- BaHfN2 (space group P4/nmm, tetragonal), gap: HSE06, wavelength: 589, thickness: 500: r2SCAN+rVV10 with independent particles and HSE06's gap, where absorption reaches 1 per μm (remark: by direct transitions alone, 0.05 eV above the indirect gap) E(α = 1 μm⁻¹) 2.29 eV
- ordered MgSiAs1.5P0.5 (space group C2, monoclinic), gap: HSE06, wavelength: 589, thickness: 500: r2SCAN with independent particles and HSE06's gap, where absorption reaches 1 per μm (remark: 0.83 eV above the gap) E(α = 1 μm⁻¹) 2.66 eV
- B3LaNiO7 (space group Cmme, orthorhombic), gap: HSE06, wavelength: 589, thickness: 500: r2SCAN+U with independent particles and HSE06's gap, where absorption reaches 1 per μm (remark: by direct transitions alone, 0.16 eV above the indirect gap) E(α = 1 μm⁻¹) 5.29 eV
- ordered Cd0.8Zn0.2S (space group R3m, rhombohedral), gap: HSE06, wavelength: 589, thickness: 500: r2SCAN with independent particles and HSE06's gap, where absorption reaches 1 per μm E(α = 1 μm⁻¹) 2.24 eV
- CdInAlO4 (space group Cmcm), gap: HSE06, wavelength: 589, thickness: 500: r2SCAN with independent particles and HSE06's gap, where absorption reaches 1 per μm (remark: by direct transitions alone, 0.52 eV above the indirect gap) E(α = 1 μm⁻¹) 3.37 eV
- Ba5Mn4O21Y8 (space group I4/m, tetragonal), gap: HSE06, wavelength: 589, thickness: 500: r2SCAN+U with independent particles and HSE06's gap, where absorption reaches 1 per μm (remark: 0.81 eV above the gap) E(α = 1 μm⁻¹) 4.13 eV
- ordered Mg0.4375Cd0.0625Zn0.5SiAs2 (space group I-4, tetragonal), gap: own, wavelength: 589, thickness: 500: r2SCAN with independent particles and r2SCANh's gap, where absorption reaches 1 per μm E(α = 1 μm⁻¹) 2.21 eV
- hexagonal gallium(II) sulfide, gap: HSE06, wavelength: 589, thickness: 500: r2SCAN+rVV10 with independent particles and HSE06's gap, where absorption reaches 1 per μm (remark: by direct transitions alone, 0.51 eV above the indirect gap) E(α = 1 μm⁻¹) 2.91 eV
- C2CaN2Se2 (space group C2/c, monoclinic), gap: HSE06, wavelength: 589, thickness: 500: r2SCAN with independent particles and HSE06's gap, where absorption reaches 1 per μm (remark: by direct transitions alone, 0.26 eV above the indirect gap) E(α = 1 μm⁻¹) 4.35 eV
- Ca4Cl5N (space group C2/m, monoclinic), gap: HSE06, wavelength: 589, thickness: 500: r2SCAN with independent particles and HSE06's gap, where absorption reaches 1 per μm (remark: by direct transitions alone, 0.06 eV above the indirect gap) E(α = 1 μm⁻¹) 3.92 eV
- AgBO4Zn2 (space group I-42m, tetragonal), gap: HSE06, wavelength: 589, thickness: 500: r2SCAN with independent particles and HSE06's gap, where absorption reaches 1 per μm (remark: by direct transitions alone, 1.01 eV above the indirect gap) E(α = 1 μm⁻¹) 3.09 eV
- GePtS (space group Pca21, orthorhombic), gap: HSE06, wavelength: 589, thickness: 500: r2SCAN with independent particles and HSE06's gap, where absorption reaches 1 per μm (remark: by direct transitions alone, 0.59 eV above the indirect gap) E(α = 1 μm⁻¹) 1.96 eV